Computed values

crystal & space group & case & theory & remark & result \\
\hline
the gas-phase dissociative ionization e⁻ + As(vinyl)2 → As(vinyl) + C2H3⁺ + 2 e⁻ & - & - & B2GP-PLYP-D3(BJ)//ωB97X-D3(BJ) & not checked against measurements & thermodynamic threshold energy at 0 K 11.63 eV \\
monoclinic hafnium oxide & P2₁/c & V_O defect, ground-state configuration in each charge state & DD-r2SCAN & not checked against measurements & charge-state +2 relaxation volume, Fermi level pinned to the valence band edge -0.5 Å3; relaxation volume (charge state +2, electron reservoir at the CBM) 2.0 Å3; formation energy shift per percent of tensile biaxial (001) strain, q = +2, at E_F = E_V 35 meV/%; dE_f/dε (uniaxial stress ∥ [100], tensile ε > 0, q = +2, E_F = E_VBM) 52 meV/% \\
amorphous SiO2 with 4.1 OH per nm² & - & N atom (in a molecule with no bond to the surface; bonded to 2 C and Sn; one of 3 alike) of intact adsorbed Sn(NMe2)4, coverage 0.69 per nm² & PBEsol ΔSCF on r2SCAN+rVV10 geometries & not checked against measurements; one small patch, and a learned potential made the glass; the surface is metastable, as it has a lower form; at best metastable, as a reacted form is lower & nitrogen 1s binding energy minus that of nitrogen bonded to 2 carbon atoms and one tin atom in gaseous Sn(NMe2)4 0.66 eV \\
diamond cubic silicon & - & C_Si-Coᵢ pair, charge 0, spin 1/2, about C2v symmetry, nucleus: Si with 1 C at 1.99 Å, 1 Co at 2.37 Å and 3 Si at 2.44 to 2.46 Å, 2.37 Å from the atom with the most spin, mean of 2 alike & HSE06 hybrid DFT & the isotropic part lacks core polarization & isotropic part of the ²⁹Si hyperfine tensor 3.31 MHz; anisotropic HF interaction constant b for ²⁹Si (defined by A∥ = a + 2b) -4.73 MHz \\
gaseous ReI & - & name: rhenium monoiodide & ωB97X-D3(BJ) & a ground state's spin is unsure & Hirshfeld partial charge on rhenium 0.25 e; Hirshfeld partial charge on iodine -0.25 e; Hirshfeld spin population on the Re atom 5.65; Hirshfeld spin population on the I atom 0.35 \\
the transition state of the gas-phase addition MoOCl3 + H2O → Mo(OH)2Cl3 & - & doublet path & ωB97X-D3(BJ) & - & imaginary frequency magnitude 1528 1/cm; net Hirshfeld charge on the first reactant moiety 0.03 e; net spin population on the first reactant fragment 0.96 \\
fluorinated (111) surface of cubic bixbyite Y₂O₃ with 3.1 bridging F atoms per nm² & - & - & r2SCAN on r2SCAN+rVV10 geometries & - & out-of-plane ε_∞ in the middle of a thin slab 3.9 \\
InGaZnO4 & P2/m & F on O's site next to Mg on Zn's site, Ga and Zn ordered in rows, charge +1, on the O site with 1 Zn at 1.98 Å and 3 In at 2.15 to 2.17 Å, atom: O with 2 Ga at 1.89 Å, 1 Mg at 1.95 Å and 1 Zn at 2.40 Å, 2.0 Å from the defect & HSE06 ΔSCF on r2SCAN geometries & such values missed their lab check & O 1s core-level shift relative to the same site in the perfect crystal 0.24 eV; ΔE_B(O 1s) relative to the perfect-crystal O site average 0.51 eV \\
non-crystalline Hf₂Si₂O₅N₂ & - & reaction Hf-O + H2O → Hf-OH + H-O of one molecule with one Hf-O bond, one 2.02 Å bond picked for low TS energy and forming Hf–O–Hf angles of 122° and 133°, with 3 O and 2 N on the attacked Hf and 3 Hf on the leaving O & rev-vdW-DF2 on r2SCAN+rVV10 geometries & barely checked against measurements; a learned potential made the glass; other bonds change too; probably about 0.2 eV too low, to judge by coupled cluster on molecules; the search is unsure in glasses with a metal; the attacked bond doesn't fully break & reaction barrier measured from the free molecule and the empty glass -0.71 eV; activation barrier ΔE‡ referenced to the molecule's most stable precursor state at the bond 0.92 eV \\
ion-pair production in the gas phase (e + ClNO → NCl⁺ + O⁻ + e) & - & - & ωB97M-V//ωB97X-D3(BJ) & not checked against measurements & thermodynamic threshold energy at 0 K 14.61 eV \\
interstitial hydrogen in amorphous indium gallium zinc oxide (In:Ga:Zn = 2:2:1) & - & - & HISS + transition-state theory with r2SCAN prefactors & a learned potential made the glass; the activation energy is too high, to judge by measurements & standard deviation among samples of the activation energy of the defect diffusivity D, charge +1, 100 to 400 °C 0.17 eV \\
gas-phase reaction In(iPr-fmd)3 + H2O → In(OH)(iPr-fmd)2 + HiPr-fmd & - & iPr-fmd: N,N'-diisopropylformamidinato & ωB97M-V//PBE0-D3(BJ) & not checked against measurements & enthalpy change of the reaction at 298 K 57.0 kJ mol⁻¹; Δ_rG (298 K, 1 bar) 29 kJ mol⁻¹; Δ_rG (500 K, 1 bar) 8 kJ mol⁻¹; Δ_rG (700 K, 1 bar) -12 kJ mol⁻¹ \\